Computed values

- gaseous InF3(CO), name: carbonyltrifluoroindium: binary-encounter-Bethe (BEB) theory on G0W0 levels//ωB97X-D3(BJ) (remark: not checked against measurements) k_ion (Maxwellian electrons, kBT = 2 eV) 3.9e-17 m³/s, k_ion (Maxwellian electrons, kBT = 3 eV) 5.8e-16 m³/s, k_ion (Maxwellian electrons, kBT = 5 eV) 6e-15 m³/s, k_ion (Maxwellian electrons, kBT = 10 eV) 4.4e-14 m³/s
- 4H-SiC, Ag in an interstitial position, 4H polytype, charge 0, spin 1/2, about Cs symmetry, nucleus: C with 3 Si at 1.77 to 1.85 Å and 1 Ag at 2.00 Å, 3.34 Å from the atom with the most spin: DFT-HSE06 (remark: this charge is never the stable one) carbon-13 contact hyperfine coupling 6.85 MHz, axial component b of the carbon-13 hyperfine tensor (A∥ = a + 2b) 5.90 MHz, integrated spin magnetization in the atom's Voronoi volume 0.054 electrons, s-projected spin magnetization within the atom's PAW sphere 0.002 electrons, net p-electron spin within the atom's projector augmented-wave sphere 0.032 electrons
- GeS2 with an amorphous structure, reaction S-S + HCl → S-Cl + H-S of one molecule with one S-S bond, at one 2.06 Å bond picked for a low product, with the attacked S bonded to 1 S and 1 Ge, and the leaving S to 1 S and 1 Ge at an angle of 114° to the bond: r2SCAN+rVV10 (remark: barely checked against measurements; a learned potential made the glass; probably about 0.2 eV too low, to judge by coupled cluster on molecules) barrier height ΔE‡ relative to the infinitely separated molecule and glass 1.61 eV, ΔE‡ relative to the molecule's lowest minimum beside the bond 2.06 eV
- Al/Co-terminated CoAl(110) with one Co atom 4.1 Å below the surface replaced by Sc: rev-vdW-DF2 height of the scandium atom over the uppermost atoms of the pristine surface -4.02 Å, Δr(Sc) relative to the lattice site 0.12 Å, Sc–Al nearest-neighbour distance 2.59 Å, Sc–Co nearest-neighbour distance 2.73 Å, q_Bader(Sc) 1.07 e, maximum displacement of the host atoms 0.27 Å
- monoclinic HfO2, N at the O position complexed with Nb at the Hf position, most favourable atomic arrangement for each defect charge: DFT-r2SCAN (remark: the pair may not be bound; not checked against measurements) relaxation volume ΔV_rel of the -2 charge state, Fermi energy at the valence band edge 7.0 Å3, relaxation volume in charge state -2 with the Fermi level at the conduction band minimum 5.3 Å3
- NbSi2(10-12) surface reaction N(CH3)2* → CH3NCH2* + H* (Si-terminated slab, 13.7 at./nm² of preadsorbed Si), 1.53 nm² surface supercell: r2SCAN+rVV10//rev-vdW-DF2 (remark: not checked against measurements; the surface itself rearranges; the layer rearranges into a higher form than its reference, and a lower one may exist; the layer rearranges into a lower form than its reference; the layer has a lower arrangement that the search missed) ΔrE for separately adsorbed species -0.12 eV
- wurtzite BeO (space group P63mc), F on O's site, net spin 1 μB at charge 0 and 0 μB at charge -1: DFT-r2SCAN (remark: one charge is never the lowest (negative U); such values missed their lab check) reorganisation energy λ for q = 0, starting at the q = -1 equilibrium geometry 2.48 eV, Huang–Rhys factor for lattice relaxation after the charge-state change -1 → 0, evaluated in charge state 0 43, effective vibrational quantum ħΩ at charge 0 along the generalized coordinate Q between charge states 0 and -1 52 meV, reorganisation energy λ for q = -1, starting at the q = 0 equilibrium geometry 2.17 eV, Huang–Rhys factor for lattice relaxation after the charge-state change 0 → -1, evaluated in charge state -1 32, effective vibrational quantum ħΩ at charge -1 along the generalized coordinate Q between charge states 0 and -1 61 meV
- AsH3 on the bare copper (100) surface, intact molecule, surface coverage 0.99 nm^-2: r2SCAN+rVV10 net charge of the adsorbed species by Bader partitioning 0.11 e, ΔWF on adsorption -0.62 eV
- bare Ru(0001) surface, O atom (bonded to C, and to Ru of the surface; accepting an H bond from O) of intact adsorbed 2,2,6,6-tetramethyl-3,5-heptanedione (enol), adsorbate coverage of 0.63 per nm²: r2SCAN ΔSCF on r2SCAN+rVV10 geometries (remark: its lab check passed, but had no case like this) EB(O 1s) (EF = 0, calibrated to one experimental line) 530.51 eV
- bixbyite In2O3 (space group Ia-3), Mn at the In position, In sublattice position coordinated by 6 O atoms, mean separation 2.18 Å, total spin magnetization 3 μB (charge state +1), 4 μB (charge state 0), metastable state of the 0 defect: DFT-r2SCAN (remark: one charge would lose its carrier to a band) generalised configuration coordinate offset ΔQ between the +1 and 0 charge states 2.46 amu^½ Å, ΔR_max between charge states +1 and 0 0.28 Å
- monoclinic ZrO2 (space group P21/c), Ge at the Zr position complexed with Sr at the Zr position, charge -2, atom: Ge with 6 O at 1.81 to 2.07 Å, part of the defect: r2SCAN ΔSCF (remark: such values missed their lab check) Ge 2p core-level binding energy shift relative to substitutional Ge on the Zr site in charge state 0 -0.44 eV, initial-state term of ΔEB(Ge 2p) (reference: Ge on the Zr site, defect charge 0) -0.46 eV, Ge 2p XPS shift due to final-state effects (referenced to germanium substituting for zirconium in the 0 charge state) 0.02 eV
- reactant complex of the gas-phase abstraction Rh(EtCp)(chd) + OH → Rh(cyclo[CH2CHCHCHCHCH])(EtCp) + H2O, doublet; chd: 1,3-cyclohexadiene: r2SCAN-D4//ωB97X-D3(BJ) (remark: not checked against measurements) ΔH(298 K) relative to separated reactants -140.7 kJ/mol
- clean hexagonal La2O3(0001), ordered monolayer of the amine C8H19N (R-NH2 → RNH2*, R = octyl): r2SCAN+rVV10 on rev-vdW-DF2 geometries (remark: this kind of calculation missed its lab check) grafting density σ with minimum energy per molecule (σ = 2.99, 3.74 or 4.99) 3.74 molecules/nm²
- hydroxylated α-Al2O3(1-102), with 4.1 terminal OH and 4.1 bridging OH per nm², band of the O-H stretch of hydrogen-bonded OH bonded to three Al (the highest in wavenumber of 3 such; one mode per cell) at the reacting site after the step O-H* + SiMe3(NMe2) → O-SiMe3* + HNMe2, 1.2 nm² cell: DFT-PBEsol (remark: such values missed their lab check in r2SCAN+rVV10; the product may have lower forms) harmonic frequency 2564 1/cm
- the reaction PH3* → PH2* + H* on Si-terminated Mo5Si3(110): RPBE//rev-vdW-DF2 (remark: not checked against measurements) ΔrE for separately adsorbed species -0.96 eV
- O2 on bare (unpassivated) zincblende ZnS(110), intact molecule, surface coverage 0.82 nm^-2: HSE06-D3//r2SCAN+rVV10 (remark: the same calculation in r2SCAN+rVV10 missed its lab check) E_ads (negative for stable adsorption) -0.14 eV